Stillinger-Weber (force field) gives trigonal ordered CdS₀.₂₅Se₀.₅Te₀.₂₅ in P3m1 ((0001) plane strained biaxially by -1%) a lowest zone-center optical phonon frequency (negative if imaginary) of 46.00 cm-1.
MACE-MPA-0 (machine-learned potential) predicts that cubic perovskite SrNbO₃ ((001) plane strained biaxially by -1.5%) has an energy relative to the unstrained structure of 7.633 meV/atom and a half-trace of the in-plane stress tensor (compression negative) of -6.276 GPa.